Computed values

rev-vdW-DF2 predicts that SiH₃(ads) on F-precovered Rh(111) with an F areal density of 11.9 × 10^14 cm⁻² (A = 1.01 nm²) (remark: an adsorbed state may be short-lived) has a shortest Si–Rh bond length between adsorbate and surface of 2.50 Å and a max. Si-H bond length (adsorbate) of 1.49 Å.